Simulation summary

1. Si(100)-(2×1) slab, one OH plus one H per dimer, every OH on the same row side, etch step (*Si)2(*SiH)Si(OH) + HF(g) + HF(g) → (*Si)2(*SiH)SiF + HF(g) + H2O(g) (HF replacing OH, with a second HF as the proton's relay), periodic surface cell, 1.18 nm² in area: ωB97M-V//r2SCAN+rVV10 with a CCSD(T) cluster correction (remark: not checked against measurements) coadsorption energy of the two molecules before reaction (negative = bound) -0.98 eV, reaction energy ΔE = E(separated products) − E(separated reactants) -0.31 eV, energy of reaction from the isolated reactants to the adsorbed products, without desorption -1.13 eV, co-desorption energy of the two gaseous products 0.82 eV
2. SiO<sub>2</sub>(101) surface (α-cristobalite) bearing 4.9 OH/nm² as single silanols, reaction O-H* + SiMe3Cl + NH3 → O-SiMe3* + NH3·HCl (first ligand exchange), slab model with a 1.63 nm² lateral cell: rev-vdW-DF2//r2SCAN+rVV10 (remark: not checked against measurements) coadsorption energy of the two molecules prior to reaction (negative when bound) -1.14 eV, energy of reaction from isolated reactants to adsorbed products, before any product desorbs -1.63 eV
3. β-Si3N4(0001) with 6.0 NH2 and 6.0 NH per nm², etch step (*N)2(*NH)SiBr + HF(g) + H2O(g) → (*N)2(*NH)SiF + HBr(g) + H2O(g) (HF replacing Br, with H2O as the proton's relay), 1.50 nm² cell: RPBE//r2SCAN+rVV10 (remark: not checked against measurements) coadsorption energy E<sub>coads</sub> of both reactant molecules (negative = bound) -0.68 eV, reaction energy ΔE<sub>r</sub> (free reactants → free products) -0.73 eV, ΔE<sub>rxn</sub> from isolated reactants to adsorbed products (before desorption) -0.93 eV, energy to remove the two co-adsorbed product molecules to the gas phase 0.20 eV
4. Ge(111), with one H on each top Ge atom, etch step (*Ge)3GeF + HF(g) + HF(g) → (*Ge)2GeF2 + *GeH + HF(g) (HF breaking the Ge-Ge back bond, with a second HF as the proton's relay), 1.25 nm² cell: HSE06-D3(BJ)//r2SCAN+rVV10 with a ωB97M-V cluster correction (remark: not checked against measurements) coadsorption energy E<sub>coads</sub> of both reactant molecules (negative = bound) -0.84 eV, reaction energy ΔE<sub>r</sub> (free reactants → free products) 0.33 eV, ΔE<sub>rxn</sub> from isolated reactants to adsorbed products (before desorption) -0.03 eV, desorption energy E<sub>des</sub> of the volatile product 0.36 eV
5. (100) surface of Si<sub>0.5</sub>Ge<sub>0.5</sub> in the 2×1 reconstruction with one H at each end of every dimer, etch step (*Si)2Ge(OH)2 + H2O(g) + H2O(g) → (*Si)Ge(OH)3 + *SiH + H2O(g) (H2O breaking the Ge-Si back bond, with a second H2O as the proton's relay; once the site has reacted with 1 H2O), Ge site with initial bond lengths Ge-O 1.79, 1.81 Å and Ge-Si 2.40, 2.41 Å, breaking the 2.40 Å bond, 1.22 nm² cell: RPBE//r2SCAN+rVV10 (remark: not checked against measurements; one random arrangement of the alloy) coadsorption energy E<sub>coads</sub> of both reactant molecules (negative = bound) -0.44 eV, reaction energy ΔE<sub>r</sub> (free reactants → free products) 0.55 eV, E(separated products) − E(separated reactants) at the best site found 0.39 eV, ΔE<sub>rxn</sub> from isolated reactants to adsorbed products (before desorption) 0.40 eV, desorption energy E<sub>des</sub> of the volatile product 0.15 eV